Simulation summary

| Compound | Space group | Method | Result | lab value |
|---|---|---|---|---|
| TlRuO₄ | I4₁/a, no. 88 | r²SCAN | largest atomic magnetic moment 0.37 μB; saturation magnetization 0.00 T; magnitude of the spin polarization at the Fermi level 0.00 % | - |
| divanadium trioxide | P2₁/c, no. 14 | r2SCAN+U | calculated density 5.07 g/cm^3; decomposition energy ΔEd (compound minus competing phases) 44 meV per atom | V2O3 (karelianite, corundum type, R-3c): density 5.016 g/cm³ (X-ray density) |
| Na4CaCd3Zr2O10 | P-1 | PBE0 | ΔEf -2.21 eV atom⁻¹ | - |
| FeIr2Cu | R-3m | r²SCAN | bulk modulus B 249 GPa | - |